| compound | space group | functional | result |
|---|---|---|---|
| Ca3AlP3 | Cmce, no. 64 | r2SCAN | slope of Eg versus pressure -24.4 meV/GPa; computed band gap volume deformation potential 1.43 eV; computed hydrostatic deformation potential of the lowest direct gap (dE/d ln V) 1.43 eV; hydrostatic bulk modulus 58.4 GPa |
| potassium metathioborate | R-3c, no. 167 | r2SCAN | slope of Eg versus pressure -65.9 meV/GPa; computed band gap volume deformation potential 1.10 eV; computed hydrostatic deformation potential of the lowest direct gap (dE/d ln V) 1.10 eV; hydrostatic bulk modulus 16.7 GPa |
| Ca4Al6O13 | I-43m | r2SCAN | slope of Eg versus pressure 55.9 meV/GPa; computed band gap volume deformation potential -5.65 eV; computed hydrostatic deformation potential of the lowest direct gap (dE/d ln V) -6.04 eV; hydrostatic bulk modulus 101 GPa |
| BaAgAsS3 | C2/m | r²SCAN+rVV10 | slope of Eg versus pressure -85.1 meV/GPa; computed band gap volume deformation potential 3.30 eV; computed hydrostatic deformation potential of the lowest direct gap (dE/d ln V) 3.74 eV; hydrostatic bulk modulus 38.8 GPa |
| Ba2ZnF6 | P21/c, no. 14 | r2SCAN | slope of Eg versus pressure 82.0 meV/GPa; computed band gap volume deformation potential -2.86 eV; computed hydrostatic deformation potential of the lowest direct gap (dE/d ln V) -2.86 eV; hydrostatic bulk modulus 34.9 GPa |
| ScInTeO6 | P-31c, no. 163 | r2SCAN | slope of Eg versus pressure 51.5 meV/GPa; computed band gap volume deformation potential -8.10 eV; computed hydrostatic deformation potential of the lowest direct gap (dE/d ln V) -8.27 eV; hydrostatic bulk modulus 157 GPa |
| Rb2LiTiF6 | Immm, no. 71 | r²SCAN+U | slope of Eg versus pressure -10.7 meV/GPa; computed band gap volume deformation potential 0.52 eV; computed hydrostatic deformation potential of the lowest direct gap (dE/d ln V) 0.42 eV; volume dependence of the magnetic moment, ∂ln m/∂ln V 0.02; hydrostatic bulk modulus 48.7 GPa |
| C10H6Cl4O2P2 | P21, no. 4 | r²SCAN+rVV10 | slope of Eg versus pressure -66.5 meV/GPa; computed band gap volume deformation potential 0.75 eV; computed hydrostatic deformation potential of the lowest direct gap (dE/d ln V) 0.78 eV; hydrostatic bulk modulus 11.3 GPa |
| ZrHSeI | R3m, no. 160 | r²SCAN+rVV10 | slope of Eg versus pressure -39.5 meV/GPa; computed band gap volume deformation potential 1.37 eV; computed hydrostatic deformation potential of the lowest direct gap (dE/d ln V) -0.31 eV; hydrostatic bulk modulus 34.7 GPa |
| Lu3CuO6 | P-1 | r2SCAN | slope of Eg versus pressure 5.3 meV/GPa; computed band gap volume deformation potential -0.87 eV; computed hydrostatic deformation potential of the lowest direct gap (dE/d ln V) -0.08 eV; hydrostatic bulk modulus 165 GPa |
| BiWSbO6 | C2 | r2SCAN | slope of Eg versus pressure -170 meV/GPa; computed band gap volume deformation potential 8.88 eV; computed hydrostatic deformation potential of the lowest direct gap (dE/d ln V) 8.34 eV; hydrostatic bulk modulus 52.1 GPa |
| LiBrO4·H2O | C2/c, no. 15 | r2SCAN | slope of Eg versus pressure 20.3 meV/GPa; computed band gap volume deformation potential -0.56 eV; computed hydrostatic deformation potential of the lowest direct gap (dE/d ln V) -0.64 eV; hydrostatic bulk modulus 27.5 GPa |